| crystal | space group | functional | remark | ΔH_mix relative to Mg4OF6 (P42/nmc) and Ca4OF6 (P42/nmc) [meV/atom] |
|---|---|---|---|---|
| Ca2Mg2OF6 | Pmmn | PBEsol | doubtful: the cell and its end members may not have kept one structure | 37.02 |